First-principles data

Calculations on orthorhombic Ir1 Ni2 [Cmcm] with r²SCAN yield a largest atomic moment of 0.80 μB, a magnetisation of 0.64 T, a size of the spin polarisation at Fermi level of 37 % and a lead of parallel spins over the best other order of 4 meV per magnetic atom.

With r²SCAN, we obtain for orthorhombic Eu3 O5 Ti2 [Immm] (remark: the magnetic order is undecided) a largest atomic moment of 6.66 μB, a magnetisation of 0.00 T, a size of the spin polarisation at Fermi level of 0.00 % and a lead of parallel spins over the best other order of -6 meV per magnetic atom.